Simulation summary

Within transition-state theory on r2SCAN+rVV10, the reaction NH2N(CH3)2(g) → NH2* + N(CH3)2* (dissociative adsorption; NH2 goes to the N atom and N(CH3)2 to the Ga atom) at two top atoms that surface each other across a trough (bare Ga and bare N) on bare GaN(10-10) surface (surface supercell of 1.32 nm²) (remark: this method missed its lab check on barriers) is found to have a log₁₀ of the rate of crossing the barrier from the gas, per free site, in s⁻¹, at p = 1 Torr and T = 700 °C of 0.0, a log₁₀ of the rate of crossing the barrier from the gas, per free site, in s⁻¹, at p = 1 Torr and T = 900 °C of 0.3, a log₁₀ of the rate of crossing the barrier from the gas, per free site, in s⁻¹, at p = 1 Torr and T = 1100 °C of 0.6, a log10 of the surface reaction rate constant in s⁻¹, starting from the adsorbed state, at 700 °C of 2.0, a log10 of the surface reaction rate constant in s⁻¹, starting from the adsorbed state, at 900 °C of 4.2 and a log10 of the surface reaction rate constant in s⁻¹, starting from the adsorbed state, at 1100 °C of 5.8.
The reaction [C2H3O2]* + MoCl5 → Cl* + [C2H3O2]MoCl4* at a full inhibitor layer of acetic acid (bound by AcOH → C2H3O2* + ½ H2; 7.4 per nm²), less one molecule per cell, on bare W(110) (1.48 nm² cell) was studied in optB88-vdW//r2SCAN+rVV10 (remark: not checked against measurements; from a constrained structure, not a true saddle; the true top may be higher), where its apparent activation energy relative to the separated reactants equals 1.26 eV.